First-principles data

We ran DFT-HSE06 on K3IrO4 in I4/mmm and found that its magnitude of the largest Ir magnetic moment within atomic spheres is 0.69 Bohr magnetons and its magnitude of the largest O magnetic moment within atomic spheres is 0.22 Bohr magnetons.
When LiTlMn2Cl6 in C2/c, no. 15 is calculated with r2SCAN+U+rVV10, the average net Bader charge per Li atom is 0.90 e, the average net Bader charge per Tl atom is 0.76 e, the average net Bader charge per Mn atom is 1.43 e and the average net Bader charge per Cl atom is -0.75 e.
We ran r2SCAN+U on K2Fe(SO4)2·6H2O in P2_1/c, no. 14 and found that its bulk modulus is 27 GPa.
We ran DFT-r2SCAN on Sr2PtAl7 in P-4m2, no. 115 and found that its ε′(633 nm) is -0.98 and its imaginary part of the dielectric function at 633 nm is 30.
When NH4HCO3 in Pccn, no. 56 is calculated with r2SCAN+rVV10 shifted to the HSE06 gap, the direct optical absorption onset E_onset at 1 μm⁻¹ is 7.89 eV, the calculated energy difference ΔE (absorption onset minus band gap) is 0.60 eV, the direct optical absorption onset E_onset at 10 μm⁻¹ is 8.58 eV, the direct absorption coefficient at 589 nm is 0.00 per μm and the ideal solar cell efficiency for a 0.5 μm thick absorber with direct absorption only is 0.0 %.
We ran r2SCAN+U on Ca2PtPuO6 in C2/m, no. 12 and found that its calculated lowest direct bandgap is 0.45 eV and its calculated electronic band gap E_g with SOC included is 0.20 eV.
When TbDyCu2O4 in P-3m1, no. 164 is calculated with DFT-r2SCAN, the m_e* (∥ ab) is 0.74 mₑ and the c-axis electron effective mass is 0.87 mₑ.
When MnRhPdPt in Pmmm, no. 47 is calculated with DFT-r2SCAN, the enthalpy of formation is -0.34 eV per atom.